First-principles data

| Crystal | Space group | Case | Functional | Remark | Result | lab value |
|---|---|---|---|---|---|---|
| Li3NO4 | Pnma | - | PBE+D3(BJ) | doubtful | hole eff. mass (directional harmonic avg.) 4.264 m0 | - |
| orthorhombic W₂TeO₉ | Cmmm | at a pressure of 2.5 GPa | PBE | doubtful | hole eff. mass (directional harmonic avg.) 1.710 m0 | - |
| tetragonal KAuMnS₂ | I4̄m2 | - | PBE | not the ground state; doubtful: the gap is so narrow that the bands may be inverted | hole eff. mass (directional harmonic avg.) 1.681 m0 | - |
| rutile titanium(IV) oxide | P4₂/mnm | - | PBEsol | - | hole eff. mass (directional harmonic avg.) 2.918 m0 | TiO2 (anatase, I41/amd): hole mass 0.8 m_e (298 K) |
| ZrSi2C3 | P63mc | - | GLLB-SC | - | hole eff. mass (directional harmonic avg.) 0.432 m0 | - |
| BaSrHf2O6 | P4/mmm | +2% uniaxial strain along [001], other dimensions held | PBEsol | doubtful | hole eff. mass (directional harmonic avg.) 1.238 m0 | - |
| rhombohedral NaICl₂ | R3̄m | - | SCAN | - | hole eff. mass (directional harmonic avg.) 1.568 m0 | - |
| monoclinic W₄S₃Se₅ | Pm | [010], [001] shear strain component = +2.4% | r²SCAN+rVV10 | - | hole eff. mass (directional harmonic avg.) 0.708 m0 | - |
| triclinic Zr₃Se₂S₄ | P1̄ | (001)-plane biaxial strain: +1%, cell clamped out of plane | PBEsol | - | hole eff. mass (directional harmonic avg.) 0.698 m0 | - |
| rhombohedral Sc₂PbSnO₆ | R3̄ | - | PBEsol | - | hole eff. mass (directional harmonic avg.) 6.169 m0 | - |
| Mg2CdZnO4 | Pm | +1.6% biaxial strain in the (001) plane, other dimensions held | PBE | - | hole eff. mass (directional harmonic avg.) 0.818 m0; strain energy per atom 4.645 meV/atom; average in-plane stress (tensile positive) 3.622 GPa | - |
| orthorhombic lead zirconate titanate 50/50 | Pmm2 | (001)-plane biaxial strain: +4.5%, cell clamped out of plane | LDA | doubtful: the cells may differ in a second way, such as a distortion that only some of them made, so their differences needn't come from the stated change | hole eff. mass (directional harmonic avg.) 0.617 m0 | - |
| HAlO₂ | - | 2D sheet, ε_yy = +2.4%, other strain components zero, y in-plane and ⊥ shortest lattice vector | PBEsol | - | hole eff. mass (directional harmonic avg.) 0.744 m0; strain energy per atom 3.569 meV/atom; uniaxial membrane stress (negative in compression) 3.664 N/m | - |
| tetragonal KGe₂Br₅ | I4/mcm | at the lattice parameters of KSn₂Br₅ | PBEsol | - | hole eff. mass (directional harmonic avg.) 1.539 m0 | - |
| rhombohedral MgZn₇O₈ | R3m | -0.5% equibiaxial strain in (101̄0) | PBE | - | hole eff. mass (directional harmonic avg.) 0.527 m0; strain energy per atom 0.417 meV/atom; average in-plane stress (tensile positive) -0.919 GPa | - |
| monoclinic ScPb₂TaO₆ | C2/m | - | PBEsol | - | hole eff. mass (directional harmonic avg.) 0.704 m0 | - |